Calculated properties

With r2SCAN, we obtain for RaAu$_{2}$SiS$_{4}$ (space group I222) a magnetization M of 0.00 μB per atom.

Calculations on Be$_{2}$PH (space group Cmcm) (element: P) with GIPAW in r²SCAN-L, on the structure from r²SCAN yield a mean δ(³¹P) of -538 ppm and an Ω$_{max}$(³¹P) of 33 ppm.

Calculations on CaHf$_{2}$O$_{5}$ (space group P2$_{1}$/c) with r²SCAN with independent particles and HSE06's gap, at long wavelengths yield an IPA birefringence Δn(0) in the static limit of 0.022 and a static refractive index in the independent-particle approximation of 2.07.

With r²SCAN, for the best-conducting or the mean polarisation, we obtain for Cu$_{21}$OTe$_{16}$ (space group Pm) (remark: above a zero of ε1 at 1.87 eV that is too damped to count) a lowest plasmon energy ħω_p (highest-conductivity or averaged polarization) of 15.79 eV.